Calculated properties

MgCdSn2P4 [I-4, no. 82]; r2SCAN meta-GGA; mass per unit volume 4.093 g/cm3; mean nearest-neighbour (NN) spacing 2.531 Å; length of lattice vector a 5.918 Å; lattice constant c 11.54 Å; average of the 4 shortest interatomic distances from the Sn site 2.522 Å
TaZr2S6 [P-3m1]; r²SCAN+D3(BJ); mass per unit volume 4.764 g/cm3; mean nearest-neighbour (NN) spacing 2.530 Å; length of lattice vector a 3.568 Å; lattice constant c 17.57 Å; average of the 3 shortest interatomic distances from the S site 2.530 Å
Y6Ge3Se2S [C2/m, no. 12]; r2SCAN meta-GGA; mass per unit volume 5.289 g/cm3; mean nearest-neighbour (NN) spacing 2.879 Å; length of lattice vector a 7.116 Å; lattice parameter b 12.32 Å; lattice constant c 7.146 Å; conventional unit-cell parameter β 109.4 degrees
Nb2Zn [P4/nmm, no. 129]; r2SCAN meta-GGA; mass per unit volume 8.171 g/cm3; mean nearest-neighbour (NN) spacing 2.787 Å; length of lattice vector a 3.394 Å; lattice constant c 8.861 Å; average of the 14 shortest interatomic distances from the Zn site 2.975 Å
Zn4OTeS2 [P-42m]; r2SCAN meta-GGA; mass per unit volume 5.047 g/cm3; mean nearest-neighbour (NN) spacing 2.200 Å; length of lattice vector a 5.342 Å; lattice constant c 5.410 Å; mean separation ⟨d⟩ between sulfur and its 4 closest neighbors 2.368 Å; mean separation ⟨d⟩ between tellurium and its 4 closest neighbors 2.539 Å
SnC [P42/mnm, no. 136]; r2SCAN meta-GGA; mass per unit volume 6.432 g/cm3; mean nearest-neighbour (NN) spacing 2.158 Å; length of lattice vector a 6.152 Å; lattice constant c 3.567 Å; average of the 4 shortest interatomic distances from the Sn site 2.187 Å
Y2AgGa [P4/mmm, no. 123]; r2SCAN meta-GGA; mass per unit volume 6.325 g/cm3; mean nearest-neighbour (NN) spacing 3.110 Å; length of lattice vector a 3.563 Å; lattice constant c 7.348 Å; average of the 8 shortest interatomic distances from the Ag site 3.135 Å
InAl2NAs2 [Imm2, no. 44]; r2SCAN meta-GGA; mass per unit volume 4.677 g/cm3; mean nearest-neighbour (NN) spacing 2.129 Å; length of lattice vector a 3.878 Å; lattice parameter b 11.36 Å; lattice constant c 5.361 Å; average of the 4 shortest interatomic distances from the As site 2.489 Å
Rb4AuHCl2 [P2/m, no. 10]; HSE06 hybrid DFT; mass per unit volume 3.392 g/cm3; mean nearest-neighbour (NN) spacing 3.306 Å; length of lattice vector a 8.195 Å; lattice parameter b 4.708 Å; lattice constant c 8.207 Å; conventional unit-cell parameter β 109.2 degrees
TaWNb4 [Cmmm]; DFT (PBEsol); mass per unit volume 11.88 g/cm3; mean nearest-neighbour (NN) spacing 2.802 Å; length of lattice vector a 4.583 Å; lattice parameter b 9.785 Å; lattice constant c 4.590 Å; average of the 8 shortest interatomic distances from the Nb site 2.819 Å
KNaYScSe4 [P2/m, no. 10]; r2SCAN meta-GGA; mass per unit volume 4.030 g/cm3; mean nearest-neighbour (NN) spacing 2.881 Å; length of lattice vector a 7.059 Å; lattice parameter b 4.079 Å; lattice constant c 7.699 Å; conventional unit-cell parameter β 107.9 degrees
MgGeP2 [P-4m2, no. 115]; r2SCAN meta-GGA; mass per unit volume 3.004 g/cm3; mean nearest-neighbour (NN) spacing 2.396 Å; length of lattice vector a 3.849 Å; lattice constant c 5.928 Å; average of the 4 shortest interatomic distances from the Mg site 2.500 Å; vs experimental value: MgGeP2 (sphalerite, F-43m): density = 2.92 g/cm³ (298 K, X-ray)